[r²SCAN + spin-orbit coupling] tin(IV) sulfide (SnS2) (space group #227): valence-band spin-splitting energy = 0.00 meV, linear-in-k valence-band spin-splitting parameter = 0.00 eV Å, conduction-band spin-orbit splitting ΔSO = 0.007 eV, energy separation of the spin-split conduction bands = 0.00 meV, CB spin-splitting coefficient α = 0.00 eV Å
[DFT-r2SCAN] Y3Co4Si4 (space group #71): Drude plasma frequency = 2.97 eV, Fermi-surface rms average of vF = 3.32 ×10⁵ m/s, bulk resistivity × electron mean free path = 19.6 ×10⁻¹⁶ Ω m², minimum plasma energy ħω_p = 2.08 eV, largest intraband plasma frequency = 3.59 eV, best-axis ρλ = 13.1 ×10⁻¹⁶ Ω m²
[DFT-r2SCAN] SrIrZn2 (space group #160): color coordinate L* = 79, a* = 2, CIELAB b* (+ yellow, − blue) = -1, chroma (C*ab) = 2
[DFT-r2SCAN] ordered RhSn0.5Si0.5 (space group #14): rhodium 4d density of states at the Fermi energy per eV per rhodium atom = 0.39, tin 5s density of states at the Fermi energy per eV per tin atom = 0.048, tin 5p density of states at the Fermi energy per eV per tin atom = 0.33, silicon 3p density of states at the Fermi energy per eV per silicon atom = 0.28
[r²SCAN shifted to the HSE06 gap] K2Cu2TeO6 (space group #12): E_onset (direct absorption, α = 1/μm) = 3.91 eV, calculated absorption onset relative to the band gap = 0.04 eV, E_onset (direct absorption, α = 10/μm) = 3.92 eV, direct absorption coefficient at 589 nm = 0.00 per μm, ideal solar cell efficiency η (thickness L = 0.5 μm, direct absorption) = 0.1 %
[DFT-HSE06] Cs2NaRhCl6 (space group #225): calculated band gap = 3.04 eV
[DFT-r2SCAN] PdNb2O6 (space group #15): elastic modulus c11 = 187 GPa, elastic modulus c12 = 66.7 GPa, elastic modulus c13 = 127 GPa, elastic modulus c22 = 165 GPa, elastic modulus c23 = 93.5 GPa, elastic modulus c33 = 271 GPa
[DFT-r2SCAN] TiAgZn2 (space group #225): avg. Bader vol. (Ti) = 11.6 Å^3, avg. Bader vol. (Ag) = 18.8 Å^3, avg. Bader vol. (Zn) = 15.3 Å^3
[r²SCAN+U] lithium cobalt arsenate (LiCoAsO4) (space group #11): calculated band gap = 3.12 eV
[r²SCAN+rVV10] (XeF2)(IF5) (space group #87): incompressibility = 18 GPa
[DFT-r2SCAN] Y2Pd2Al (space group Immm): mean Bader effective charge QB of Y = 1.63 e, mean Bader effective charge QB of Pd = -1.88 e, mean Bader effective charge QB of Al = 0.49 e
[DFT-r2SCAN] Ce(CN2)F (space group #63): formation energy = -1.84 eV atom⁻¹
[r²SCAN+U] K3NiPd3O8 (space group C2/m): ΔE_hull = 54 meV per atom, ρ = 5.15 g cm⁻³
[DFT-r2SCAN] Gd3InO6 (space group #148): Pugh ratio (K/G) = 2.66, vl = 5.41 km s⁻¹, transverse acoustic velocity = 2.71 km s⁻¹, mean sound velocity vm = 3.04 km s⁻¹, ΘD = 366 K, minimum lattice thermal conductivity = 0.99 W/m-K
[DFT-r2SCAN] Na2Ca3US6 (space group #12): avg. Bader vol. (Na) = 9.1 Å^3, avg. Bader vol. (Ca) = 13.4 Å^3, avg. Bader vol. (U) = 19.8 Å^3, avg. Bader vol. (S) = 32.9 Å^3
[DFT-r2SCAN] Ba6Zn2N (space group #14): formation energy = -0.27 eV atom⁻¹
[DFT-r2SCAN] Zn6Al (space group P4/nbm): smallest zinc–zinc separation d_min = 2.40 Å, shortest Zn–Al bond length = 2.84 Å
[DFT-r2SCAN] LaNi2GeAs (space group P4/nmm): g(EF) = 0.48 per eV per atom
[r²SCAN+rVV10] C10H12F6NO2P (space group P-1): formation energy = -0.85 eV atom⁻¹
[DFT-r2SCAN] Sc2Ni2Pd (space group #127): g(EF) = 0.55 per eV per atom
[DFT-HSE06] Bi3GaTe6 (space group Cmc21): calculated smallest direct gap = 0.95 eV, calculated electronic band gap Eg with SOC included = 0.33 eV, calculated smallest direct gap including spin–orbit coupling (SOC) = 0.52 eV
[DFT-r2SCAN] IrGaAl4 (space group #141): wavelength of the reflectance dip = 580 nm, reflectivity at the dip = 38 %
[DFT-r2SCAN] Nb3W2Mo2 (space group #2): niobium 4d density of states at the Fermi energy per eV per niobium atom = 0.45, tungsten 5d density of states at the Fermi energy per eV per tungsten atom = 0.36, molybdenum 4d density of states at the Fermi energy per eV per molybdenum atom = 0.39
[r²SCAN+rVV10 shifted to the HSE06 gap] CsThTe2Br (space group #11): long-wavelength refractive index = 2.31, clamped-ion dielectric permittivity ε(∞) = 5.35, RI at 589 nm = 2.57, birefringence Δn at long wavelengths = 0.301, birefringence at 589 nm = 0.508, E_onset (direct absorption, α = 1/μm) = 2.39 eV